r²SCAN on r²SCAN+rVV10 geometries run on pristine monoclinic ZrO₂(1̄11), surface Zr atom (bonded to 6 O, and to O of the adsorbate; 1.4 Å below the adsorbate-free surface's top heavy atom; one of 2 alike) beside reacted EtCOOH (split into C3H5O2 (on Zr) and H (on O)), coverage 0.75 per nm² (remark: other products may be lower) finished: ground-state Bader charge of Zr = 2.65 e, Bader charge of Zr with the core hole (hole charge included) = 2.70 e, peak-to-peak variation of the initial-state zirconium 3d5/2 shift among like atoms = 0.21 eV